* H-covered Ge(111), reaction SiH4(g) + H* → SiH3* + H2(g) (exchange with a surface group; the molecule's Si atom gives one of its own H atoms to the leaving group, and takes the surface's) at a surface Ge atom, 1.25 nm² cell: r2SCAN+rVV10 lower bound on the transition state's imaginary frequency 1046 cm-1
* α-quartz SiO2(0001) with 9.7 geminal silanols per nm², etch step (*O)2Si(OH)2 + HF(g) → (*O)2SiF(OH) + H2O(g) (HF replacing OH, with a neighbouring group of the surface as the proton's relay), 1.44 nm² cell: r2SCAN+rVV10 lower bound on the transition state's imaginary frequency 245 cm-1
* Cl-terminated Si(001)-2×1 (except at the reaction site), reaction C2H4(g) → C2H4* (addition to dangling bonds; one C atom bonds to each site) at the two atoms of one dimer (bare Si and bare Si), 2.36 nm² supercell: r2SCAN+rVV10 (remark: so low a frequency is only rough) lower bound on the transition state's imaginary frequency 159 cm-1